First-principles data

[DFT-HSE06] gallium(III) arsenide (GaAs), P_{i} center, q = +1 (remark: from a small supercell, whose images affect the defect strongly): on-site force constant of P along the softest direction = 7.5 eV/Å², on-site force constant of P along the intermediate principal axis = 13.7 eV/Å², on-site spring constant k_max of phosphorus in the direction of greatest stiffness = 15.0 eV/Å²
[r2SCAN+rVV10] H-terminated Si(111) with one H per top-layer Si atom, etch step Cl2(g) → Cl (on a further Si) + Cl (on its neighbour Si), with the surface's Si-Si and Si-Si and Si-H parted (the first reaction of Cl2 near the Si-Si back bond of (*Si)3SiH), periodic surface cell, 1.15 nm² in area (remark: this method missed its lab check on barriers; another bond may react more easily): forward activation barrier starting from the adsorbed reactant = 0.56 eV, ETS relative to the separated reactants = 0.33 eV, activation barrier in the reverse direction = 1.37 eV, effective activation energy Ea,eff (largest uphill climb from any state to a later one) = 0.56 eV
[B2GP-PLYP-D3(BJ)//ωB97X-D3(BJ)] the gas-phase dissociative electron attachment e⁻ + ZrCp2Cl2 → ZrCp2Cl + Cl⁻ (remark: not checked against measurements): thermochemical onset at 0 K = 0.95 eV
[r2SCAN with HSE06 band edges] monoclinic zirconium dioxide [P21/c], Cu_{i} center (remark: a lower state may be missing): zero-phonon line (ZPL) for electron capture at q = +2 = 2.84 eV, reorganization energy for electron capture by the q = +2 defect = 1.24 eV, average vibrational quantum for electron capture by a centre of charge +2 = 53 meV, classical barrier for nonradiative electron capture in the +2 charge state = 0.52 eV, emission FWHM at 300 K for electron capture in charge state +2 = 0.69 eV
[DFT-HSE06] an O vacancy with added NH near the interface of amorphous Al2O3 on amorphous InGaZnO4, 1.5 Å into the amorphous InGaZnO4 from interface 1 (remark: one site in one model; shallow levels aren't counted; the passivant doesn't stay bonded at the defect; includes a wider rearrangement of the stack): most stable defect charge state with the Fermi energy at the amorphous InGaZnO4 valence-band edge = 4 e, equilibrium defect charge in the n-type limit, EF = EC of amorphous InGaZnO4 = 0.00 e
[ωB97X-D3(BJ)] gaseous YCl2(SH)⁺, doublet, cation of: dichloro(sulfanyl)yttrium: length of the shortest bond between central Y and ligand Cl = 2.357 angstrom, longest Y(center)–Cl(ligand) distance = 2.395 angstrom, Y–S separation = 2.702 angstrom, angle Cl-Y-Cl = 114 deg, smallest ∠(Cl–Y–S) = 73 deg, largest Cl–Y–S bond angle = 103 deg
[RPBE] BaTiO3 [P4mm], tetragonal perovskite structure, in tension along [110], other stresses relaxed (remark: not checked against measurements; in r2SCAN the structure is unstable, or nearly so, even before it's strained; another distortion may set in much earlier; earlier instabilities weren't tested): ε_eng at peak tensile stress = 42.5 %
[DFT-r2SCAN] InGaZnO4:Al (R3m, 11.1% substitution on the Ga site, [Al] = 1.4×10²¹ cm⁻³), crystal with Ga and Zn in separate layers, periodic array of neutral dopants, at the undoped r2SCAN lattice, site symmetry m (remark: not checked against measurements; the cell's shape limits the site symmetry): average bond length around Al = 1.868 angstrom, shortest Al nearest-neighbor distance = 1.840 angstrom, largest distance from Al to a nearest neighbor = 1.916 angstrom, distance of Al from the ideal lattice position = 0.01 angstrom, average first-shell distance around the replaced atom in the undoped lattice = 1.932 angstrom
[transition-state theory on r2SCAN+rVV10] bare C54-TiSi2(001), MoO2Cl2 adsorbed on a full inhibitor layer of butanethiol (bound by BuSH → C4H9S* + H*; 5.1 per nm²), less one molecule per cell,, 1.57 nm² cell, gas at 10 Pa (remark: not checked against measurements; the slab has a lower form; with estimated vibrations): lg θeq for molecular adsorption at 400 °C, with no reactions considered = 0.0
[PBE0-D3(BJ)//ωB97X-D3(BJ)] gas-phase dissociative electron attachment e⁻ + SiCl3(dmp) → SiCl3⁻ + dmp, dmp: 3-dimethylaminopropyl (remark: not checked against measurements): thermochemical onset at 0 K = 0.98 eV
[RPBE//r2SCAN+rVV10] amorphous AlOF, reaction Al(OCH3)2* + F* + Si(CH3)3(OCH3)(g) → Al(OCH3)3* + SiF(CH3)3(g) at a top Al atom (originally bonded to 4 F and 2 O), rebuilt surface, 1.39 nm² simulation cell (remark: not checked against measurements; one site of one small amorphous model): reaction energy of ligand uptake = 0.10 eV
[r2SCAN on r2SCAN+rVV10 geometries] α-cristobalite SiO2(101) slab with single (Q3) silanols at a coverage of 4.9 nm⁻², C atom (in C2HO3Ru; bonded to O and Ru; one of 2 alike) of the adsorbed product of the step O-Ru(C5H5)(CO)2* + H2O → O-Ru(OH)(CO)2* + CpH (earlier: RuCpEt(CO)2 binds at O-H and loses Et as C2H6), coverage = 0.61/nm2 (remark: the product may have lower forms; less sure, as electrons probably drifted into a level that the hole pulls down): Bader charge of C with the core hole (hole charge included) = 0.47 e, extra electrons in the adsorbate's Bader volumes with the core hole relative to the ground state (overestimate of charge transfer) = 0.30
[DFT-HSE06] monoclinic hafnia [P21/c], H_{i}–N_{i} complex, net magnetization 0 μB (q = 0), 1 μB (q = -1) (remark: one charge is never the lowest (negative U); from an extrapolated curve; such barriers missed their lab check, and real ones can be far lower): classical electron capture barrier at charge 0 from the configuration coordinate diagram = 0.26 eV, Eb (Marcus), electron capture, q = 0 = 0.14 eV
[LAK on r2SCAN geometries] low-density amorphous InGaZnO4 (4.75 g/cm³), Zn atom (bonded to 4 O; 2.77 Å from the defect) at interstitial H (charge -1; as a hydroxyl; nearest metals In at 2.5 Å, Zn at 2.6 Å, In at 2.8 Å, Zn at 2.8 Å and Zn at 2.8 Å) (remark: such values missed their lab check; a learned potential made the glass; metals trap two of the electrons, and in HSE06 such forms are almost never as stable as charge +1; includes a lasting rearrangement of the glass): C_Q(⁶⁷Zn) = -14.5 MHz
[RPBE on r2SCAN+rVV10 geometries] one Sb atom on free-standing monolayer 1H-MoS2 with one Mo vacancy (remark: the same calculation in r2SCAN+rVV10 missed its lab check): E_bind at the most favourable binding site, free-atom reference, positive when bound = 3.37 eV, saddle-point energy for permeation relative to the free atom = -1.01 eV, energy of the lowest-energy site referenced to the adatom on the pristine sheet = -3.57 eV, transition-state energy of through-layer migration, adatom on the pristine layer as reference = -1.21 eV
[TASK] H interstitial defect near the Al2O3–GaN(0001) interface, 3.5 Å into GaN from interface 2, N face (000-1) of GaN against Al2O3, bonded to 1 N at charge +1 and to 3 Ga at charge -1 (remark: one site in one model; a metastable level in HSE06; the H stays a proton, with its electrons on the stack's own atoms; its depth differs with its charge; the same calculation in HSE06 missed its lab check): Fermi level position above the GaN VBM where the stable charge state changes between 0 and -1 = 1.20 eV
[DFT-r2SCAN] amorphous In-Ga-O with In:Ga = 3:1, O atom (bonded to 3 In; 2.81 Å from the defect) at interstitial H (charge -1; as H on metal; nearest metals In at 1.8 Å, In at 1.9 Å, Ga at 2.8 Å, Ga at 3.2 Å and In at 3.5 Å) (remark: not checked against measurements; a learned potential made the glass; usually not the lowest form at this charge; without the cell's charged background, about 0.2 eV higher per unit of positive charge; with the core hole its sign may differ): O 1s binding energy shift in the initial-state approximation, relative to the O mean in the pristine film = -0.70 eV, O 1s binding energy shift in the initial-state approximation, relative to the same atom without the defect = -0.40 eV
[optB88-vdW//rev-vdW-DF2] Al(C2H5)2(acac)* → Al(C2H5)2* + acac* on IrAl(110) (Al/Ir termination), acac: acetylacetonate (remark: the same calculation in rev-vdW-DF2 missed its lab check; the barrier may be far too high, as the path may not begin at the reactant's lowest pose): energy of the activated complex relative to the reactant in the gas phase = -1.07 eV
[LAK] TiAl2 [I41/amd], r²SCAN geometry: average carrier speed at the Fermi level = 5.06 ×10⁵ m/s
[ωB97M-V//r2SCAN+rVV10] hydroxylated bixbyite In2O3(111), with 3.4 bridging OH per nm², reaction OH* + MeSO3H → O3SMe* + H2O (surface group's replacement), 1.78 nm² cell (remark: not checked against measurements; a barrierless path may exist; a higher saddle may lie on the way; a lower path may exist; the product isn't quite the equation's; the saddle covers only a later part of the step): activation barrier from the start of the path = 0.12 eV, TS energy vs. separated reactants = -2.27 eV, reverse activation barrier measured from the adsorbed final state = 0.36 eV, Ea,overall incl. desorption (largest energy increase from any state to a later one) = 1.00 eV
[ωB97X-D3(BJ)] gas-phase protolysis Ir(MeCp)(cod) + HCOOH → Ir(HCOO)(cod) + MeCpH, MeCpH: 1-methylcyclopentadiene, cod: 1,5-cyclooctadiene: S(products) − S(reactants) at 298 K and 1 bar = 16.3 J/(mol K), ΣZPE(products) − ΣZPE(reactants) = -3.1 kJ mol⁻¹
[HSE06 on r2SCAN geometries] In-Ga-Zn oxide (amorphous, 5:1:6 metal atomic ratio), Zn atom (bonded to 4 O at 1.96 to 2.05 Å), no defects, quench #3 (remark: such values missed their lab check; a learned potential made the glass): C_Q(⁶⁷Zn) = 13.2 MHz
[PBE0-D3(BJ)/SMD//B3LYP-D4] wet chemical oxidation of the Si-Si bond in silicon (cluster model Si(SiH3)2F-SiH3) by aqueous HO2⁻, 3 additional explicit water molecules, 1 M etchant, stepwise oxidation (remark: this method missed its lab check): relative Gibbs energy of the pre-reactive complex (25 °C, separated reactants as zero) = 25.1 kJ mol⁻¹, free energy of intermediate 1 (adduct) at 25 °C with respect to the separated reactants = 23.9 kJ mol⁻¹, Gibbs energy of the second transition state relative to the separated reactants (Si-O forms and Si-O breaks, 25 °C) = 29.3 kJ/mol, Gibbs energy of the second intermediate relative to the separated reactants (with the bond whole, 25 °C) = 16.4 kJ/mol, Gibbs energy of the third transition state relative to the separated reactants (Si-O forms and Si-O breaks, 25 °C) = 24.4 kJ/mol, Int3 adduct free energy vs. free reactants (25 °C) = -19.6 kJ mol⁻¹
[DFT-r2SCAN] platinum silicide (PtSi) [Pnma], free-standing [010] NW (diameter 0.57 nm), modeled as a periodic Pt3Si3 cell of 6 atoms (remark: not checked against measurements; magnetic here, unlike the bulk, perhaps spuriously): energy ΔE above the bulk crystalline phase (T = 0 K) = 1.074 eV per atom, excess energy normalized by the nominal surface area at 0 K = 1.61 J/m^2